Within LAK on r2SCAN geometries, a Zn atom (bonded to 5 O; to 4 O without the defect; 3.16 Å from the defect) at interstitial H (charge -1; as a hydroxyl; nearest metals Ga at 2.2 Å, Ga at 2.5 Å, Ga at 2.7 Å, Zn at 2.8 Å and In at 3.0 Å) in InGaZnO4 (amorphous) (remark: such values missed their lab check; a learned potential made the glass; metals trap two of the electrons, and in HSE06 such forms are almost never as stable as charge +1; includes a lasting rearrangement of the glass) is found to have an electric quadrupole interaction constant C_Q(⁶⁷Zn) of 16.6 MHz.

a single Ru atom adsorbed on Pt(100) was studied in RPBE (remark: the same calculation in r2SCAN+rVV10 missed its lab check on barriers), where its Ea for hopping along the fast-diffusion direction equals 1.130 eV and its E_exch, barrier for swapping with a top-layer atom equals 0.250 eV.

Within LAK on r2SCAN geometries, a Ga atom (bonded to 4 O; 3.65 Å from the defect) at interstitial H (charge -1; as H on metal; nearest metals Ga at 1.6 Å, Zn at 2.5 Å, Ga at 2.7 Å, In at 2.9 Å and In at 3.3 Å) in amorphous In-Ga-Zn oxide (In:Ga:Zn = 1:4:1) (remark: such values missed their lab check; a learned potential made the glass; usually not the lowest form at this charge; the sign means little, as η is near 1) is found to have a gallium-71 quadrupolar coupling C_Q of -7.0 MHz.

Zr-doped wurtzite Al0.75Sc0.25N with Zr on 6.25% of cation sites and charge-compensating vacancies on 2.08% of cation sites ((0001) film at +2% biaxial strain, one quasi-random Al32Sc12Zr3N48 cell, single domain) was studied in GGA-PBEsol (remark: not checked against measurements), where its elastic stiffness C11 equals 273 GPa, its elastic stiffness C12 equals 139 GPa, its elastic stiffness C13 equals 127 GPa, its elastic stiffness C33 equals 128 GPa and its elastic stiffness C44 equals 113 GPa.

the elementary step Al(CH3)2Cl* + * → Al(CH3)2* + Cl* on RuAl(100) with Al termination was studied in optB88-vdW//rev-vdW-DF2 (remark: this method puts whole depositions too far uphill), where its ΔE of reaction with adsorbates at infinite separation equals 0.52 eV.

Within r2SCAN+rVV10 with PBEsol's Born charges and ε∞, perovskite SrTiO3 with 2 substitutional Sc_Ti and 1 V_O in 8 formula units (lowest arrangement found, stress-free, space group P1, pseudocubic axes a ≤ b ≤ c, single domain at 0 K and fixed strain) (remark: this method missed its lab check; seems to include a switch that may be irreversible; the cell is polar, so this may be a frozen ferroelectric's response; omits the quantum motion that keeps real SrTiO3 non-polar) is found to have a b-axis large-signal dielectric constant κ for a ±1 MV/cm field swing of 153, a field-induced polarization at 1 MV/cm along the b axis, for the stiffer field polarity of 7.58 μC/cm2, a stored energy density at 1 MV/cm along the b axis for the stiffer field polarity of 3.06 J/cm³, a P(1 MV/cm) − P(0) along the softer sense of b of 19.32 μC/cm2 and an ESD at 1 MV/cm along b (softer bias polarity) of 3.05 J/cm³.

Within ωB97M-V//ωB97X-D3(BJ), dissociative ionization of gaseous HfF4(PH3) to HfF4⁺ + PH3 + 2e⁻ by electron impact (remark: not checked against measurements) is found to have a thermochemical threshold Eth(0 K) of 14.43 eV.

Within r2SCAN+rVV10, phenol adsorbed on bare α-Al2O3(0001) (coverage 0.73 per nm², intact) is found to have a shortest O-Al bond length between adsorbate and surface of 2.01 angstrom, a largest change in d(C–O) from the free to the adsorbed molecule of 0.047 angstrom and a largest change in carbon-carbon bond length on adsorption of 0.013 angstrom.

the elementary step CH3O* + * → CH3* + O* on CoSi2(111) with Si termination was studied in rev-vdW-DF2, where its length of the breaking C-O bond in the transition state equals 2.09 angstrom, its transition-state imaginary-mode wavenumber with immobile slab atoms, sign dropped equals 464 cm-1, its Bader charge on the adsorbate in the transition state (net) equals -1.07 e and its zero-point vibrational energy correction to the forward reaction barrier equals -0.10 eV.

An Al atom (bonded to 3 Cl, and to Ir of the surface) of intact adsorbed AlCl3 on bare Ir(111) surface (coverage 0.98 per nm²) was studied in r2SCAN ΔSCF on r2SCAN+rVV10 geometries (remark: not checked against measurements), where its work-function-corrected Al 2p3/2 binding energy shift vs. Al with 3 bonded Cl neighbours in AlCl3 vapour (Φ of the adsorbate-free surface added) equals -3.55 eV, its initial-state (IS) shift of the Al 2p3/2 core-electron binding energy from that of Al attached to 3 Cl in gaseous AlCl3, corrected by adding the adsorbate-free surface's work function equals -0.74 eV and its Al 2p3/2 binding-energy shift due to final-state effects, relative to aluminum bonded to 3 chlorine atoms in gaseous AlCl3, after adding the work function of the surface without adsorbates equals -2.81 eV.

Within PBE0-D3(BJ), the gas-phase reaction [InH3]2 → 2 InH3 (remark: not checked against measurements) is found to have an enthalpy of dissociation at 298 K of 99.5 kJ mol⁻¹ and a ΔS of reaction at T = 298 K and p = 1 bar of 137 J/(mol K).

a single gas-phase pair of neutral As and Hg atoms (lowest electronic state found, spin-unrestricted) was studied in scalar-relativistic r2SCAN, where its ⟨S²⟩(R = 1.4 Å) equals 0.76, its ⟨S²⟩(R = 1.5 Å) equals 0.76, its ⟨S²⟩(R = 1.6 Å) equals 0.76, its ⟨S²⟩(R = 1.8 Å) equals 0.76, its ⟨S²⟩(R = 2 Å) equals 0.76 and its ⟨S²⟩(R = 2.2 Å) equals 3.76.